Computed values

- TiTaPt2AlCu3 (space group Pmm2): DFT (r2SCAN) longest distance from Al to its first shell of neighbours 2.799 Å
- IrRh5Al8 (space group P2/m), +0.75% biaxial strain in the (001) plane: DFT (r2SCAN) longest distance from Al to its first shell of neighbours 3.112 Å, strain normal to the (001) plane -0.616 %
- Mg2AlSi2 (space group Immm), -0.8% uniaxial strain along [010]: DFT (r2SCAN) longest distance from Al to its first shell of neighbours 2.543 Å, mean transverse strain 0.106 %
- AlBNP (space group C2/m), at 15 GPa: r²SCAN+rVV10 longest distance from Al to its first shell of neighbours 2.032 Å, change in volume -10.34 %